Co4Fe3Ge2 (space group P-3m1, No. 164) by Meep, on r²SCAN => wire grid polarizer contrast ratio at 248 nm 26.9 dB, wire-grid polarizer transmittance at 248 nm 44 %
OSr3Zn (space group Pm-3m, No. 221) by Meep, on r²SCAN => wire grid polarizer contrast ratio at 248 nm 10.9 dB, wire-grid polarizer transmittance at 248 nm 37 %
MnGa2 (space group P-1), gap: HSE06, wavelength: 248, period: 100, width: 30, height: 150 by Meep, on r²SCAN => wire grid polarizer contrast ratio at 248 nm 28.4 dB, wire-grid polarizer transmittance at 248 nm 55 %
Fe5Ni2 (space group I4/mmm, No. 139) by Meep, on r²SCAN => wire grid polarizer contrast ratio at 248 nm 21.0 dB, wire-grid polarizer transmittance at 248 nm 47 %
LiMn3O6 (space group Cm, No. 8) by Meep, on r²SCAN with the gap of HSE06 => wire grid polarizer contrast ratio at 248 nm 31.3 dB, wire-grid polarizer transmittance at 248 nm 43 %
Au4Ba5 (space group Cmce, No. 64), gap: HSE06, wavelength: 248, period: 100, width: 30, height: 150 by Meep, on PBEsol => wire grid polarizer contrast ratio at 248 nm 23.6 dB, wire-grid polarizer transmittance at 248 nm 44 %
O6ScV2 (space group Cm, No. 8) by Meep, on r²SCAN+U with the gap of HSE06 => wire grid polarizer contrast ratio at 248 nm 28.5 dB, wire-grid polarizer transmittance at 248 nm 43 %
Ba3O7Sc2 (space group I4/mmm, No. 139) by Meep, on r²SCAN => wire grid polarizer contrast ratio at 248 nm 0.9 dB, wire-grid polarizer transmittance at 248 nm 97 %
N2TaTi (space group P4/mmm, No. 123) by Meep, on r²SCAN => wire grid polarizer contrast ratio at 248 nm 21.4 dB, wire-grid polarizer transmittance at 248 nm 50 %
As3CuSn2 (space group Cc, No. 9) by Meep, on r²SCAN => wire grid polarizer contrast ratio at 248 nm 30.2 dB, wire-grid polarizer transmittance at 248 nm 50 %
BaHg2Tl2 (space group P42/mnm, No. 136) by Meep, on r²SCAN+rVV10 => wire grid polarizer contrast ratio at 248 nm 12.9 dB, wire-grid polarizer transmittance at 248 nm 41 %
BaMnS2 (space group Pnma, No. 62) by Meep, on r²SCAN with the gap of HSE06 => wire grid polarizer contrast ratio at 248 nm 20.3 dB, wire-grid polarizer transmittance at 248 nm 51 %
BaCaPb (space group Pnma) by Meep, on r²SCAN+rVV10 with the gap of HSE06 => wire grid polarizer contrast ratio at 248 nm 15.2 dB, wire-grid polarizer transmittance at 248 nm 40 %
Cu2MgSe4Sn (space group I-4, No. 82) by Meep, on r²SCAN with the gap of HSE06 => wire grid polarizer contrast ratio at 248 nm 37.8 dB, wire-grid polarizer transmittance at 248 nm 43 %
AsCdCuHO5 (space group Pnma, No. 62) by Meep, on r²SCAN+U with the gap of HSE06 => wire grid polarizer contrast ratio at 248 nm 5.6 dB, wire-grid polarizer transmittance at 248 nm 79 %
Sb4Se3 (space group R-3m, No. 166) by Meep, on r²SCAN+rVV10 => wire grid polarizer contrast ratio at 248 nm 18.9 dB, wire-grid polarizer transmittance at 248 nm 49 %